Calculations on (100) cleavage of silicon (Fd3̄m) (cleaved between atomic layers spaced 1.36 Å apart) with DFT (r2SCAN) yield a dangling-bond density of the as-cut surface of 13.5 per nm² and a longitudinal stiffness coefficient C_nnnn along the plane normal n of 169 GPa.
Calculations on (211) cleavage of barium fluoride (Fm3̄m) (CaF2-type, interlayer spacing of 1.26 Å at the cleavage plane, mixed Ba–F termination on both faces) with DFT (r2SCAN) yield a dangling-bond density of the as-cut surface of 34.0 per nm² and a longitudinal stiffness coefficient C_nnnn along the plane normal n of 96 GPa.
Calculations on (011) cleavage of titanium disilicide (Fddd) (C54 cell with b < a < c, bulk layer spacing d = 2.08 Å at the cleavage plane, two mixed Ti–Si surfaces) with DFT (r2SCAN) yield a dangling-bond density of the as-cut surface of 44.8 per nm² and a longitudinal stiffness coefficient C_nnnn along the plane normal n of 337 GPa.
With DFT (r2SCAN), we obtain for (110) cleavage of silicon carbide (F4̄3m) (cleaved between atomic layers 1.54 Å apart, each surface terminated by both Si and C) a dangling-bond density of the as-cut surface of 14.9 per nm² and a longitudinal stiffness coefficient C_nnnn along the plane normal n of 537 GPa.